Simulation summary

| Formula | Space group | System | Theory | Remark | Net spin on the atom (in its Voronoi cell) [electrons] |
|---|---|---|---|---|---|
| cubic yttria | Ia-3 | Sn_Y defect, charge 0, spin 1/2, on the Y site with 6 O at a mean 2.28 Å, about S6 symmetry, nucleus: Y with 6 O at 2.28 to 2.29 Å, 5.3 Å from the atom with the most spin, mean of 6 alike | HSE06 | this charge is never the stable one | 0.001 |
| HZO | Pc | Mn_Hf defect, polar orthorhombic phase, Hf and Zr in alternate (001) planes, charge 0, spin 3/2, about C1 symmetry, nucleus: Zr with 7 O at 2.03 to 2.31 Å, 3.38 Å from the atom with the most spin | DD-PBE0 on HSE06 geometries | - | 0.003 |